First-principles data

We ran r2SCAN on Hf1 N3 Nb2 [C2/m] and found that its density of states within about 0.4 eV of the Fermi energy is 0.353 states/eV per atom. We ran r2SCAN on TaHfN2 [P3m1] and found that its density of states within about 0.4 eV of the Fermi energy is 0.538 states/eV per atom. We ran LAK on Hf3Nb5N8 [Fmm2] (remark: doubtful: the average over energy may be far from the value at the Fermi level itself, and can even change the other way) and found that its density of states within about 0.4 eV of the Fermi energy is 0.322 states/eV per atom. When Mo2 N6 V1 Zr3 [P3m1] is calculated with PBEsol, the density of states within about 0.4 eV of the Fermi energy is 0.464 states/eV per atom, the spin polarization near the Fermi level is 0.56 % and the largest single-site spin moment (m_max) is 0.199 μ_B. We ran r2SCAN on ordered NiGe0.125Si0.875 [Pm] (+1.5% uniaxial strain along [100]) and found that its density of states within about 0.4 eV of the Fermi energy is 0.264 states/eV per atom and its longitudinal stress in uniaxial tension (+) or compression (−) is 2.722 GPa. When Au3 Cu4 Pd1 Sn4 [Amm2] (-2.25% uniaxial strain along [100], other dimensions held) is calculated with PBE, the density of states within about 0.4 eV of the Fermi energy is 0.312 states/eV per atom and the longitudinal stress in uniaxial tension (+) or compression (−) is -3.977 GPa. When Ir3 O8 W1 [R-3] (+2.4% biaxial strain in the (0001) plane, other dimensions held) is calculated with PBEsol, the density of states within about 0.4 eV of the Fermi energy is 0.321 states/eV per atom, the strain energy per atom is 23.69 meV per atom and the mean in-plane stress (negative in compression) is 15.55 GPa. We ran rVV10 on ordered Ti0.25Hf0.75SeTe [P3m1] (on the lattice of TiPt3Se4Te4) and found that its density of states within about 0.4 eV of the Fermi energy is 0.326 states/eV per atom. We ran r2SCAN on N8 Nb7 Zr1 [C2/m] (-1% biaxial strain in the (010) plane) and found that its density of states within about 0.4 eV of the Fermi energy is 0.353 states/eV per atom. We ran LDA on Se4 Sn1 Ti1 [P-3m1] and found that its density of states within about 0.4 eV of the Fermi energy is 0.298 states/eV per atom. When Ag2 S6 Te1 V3 [P-62m] (+2.4% uniaxial strain along [1-100]) is calculated with vdW-DF, the density of states within about 0.4 eV of the Fermi energy is 0.478 states/eV per atom. We ran LDA on Nb3CN2 [Pmmn] (-2% biaxial strain in the (001) plane) and found that its density of states within about 0.4 eV of the Fermi energy is 0.453 states/eV per atom. We ran optB88-vdW on Mo3 Re1 S8 [Pmm2] and found that its density of states within about 0.4 eV of the Fermi energy is 0.239 states/eV per atom. We ran LDA on Ti4TaW3C4 [Cm] (+3% biaxial strain in the (001) plane) and found that its density of states within about 0.4 eV of the Fermi energy is 0.664 states/eV per atom. When Cl7 Fe2 K3 [I4/mmm] is calculated with LDA (remark: doubtful), the density of states within about 0.4 eV of the Fermi energy is 0.605 states/eV per atom and the spin polarization near the Fermi level is -92.85 %. When Nb1 O5 W1 [Pmmm] is calculated with PBEsol, the density of states within about 0.4 eV of the Fermi energy is 0.301 states/eV per atom. We ran GFN1-xTB (tight binding) on spinel LiTi2O4 and found that its density of states within about 0.4 eV of the Fermi energy is 0.501 states/eV per atom. When C1 P2 Ta3 [Amm2] is calculated with r2SCAN, the density of states within about 0.4 eV of the Fermi energy is 0.338 states/eV per atom. We ran PBE on ordered Ta0.5Nb0.5P [Pmm2] and found that its density of states within about 0.4 eV of the Fermi energy is 0.233 states/eV per atom. We ran PBE on Rh5B4 [P63/mmc] and found that its density of states within about 0.4 eV of the Fermi energy is 0.328 states/eV per atom. We ran PW91 on C1 Co2 S1 W2 [Pmn2_1] and found that its density of states within about 0.4 eV of the Fermi energy is 0.633 states/eV per atom. When Co1 Pt1 S1 Se1 [P-6m2] (on the lattice of CoNiSSe) is calculated with PBE, the density of states within about 0.4 eV of the Fermi energy is 0.702 states/eV per atom. We ran RPBE on Ir2 Nb1 O8 Ru1 [Imm2] (+1.5% shear strain between [100] and [010]) and found that its density of states within about 0.4 eV of the Fermi energy is 0.409 states/eV per atom. We ran SCAN on Al1 B2 Sb3 [P3m1] (remark: doubtful) and found that its density of states within about 0.4 eV of the Fermi energy is 0.098 states/eV per atom.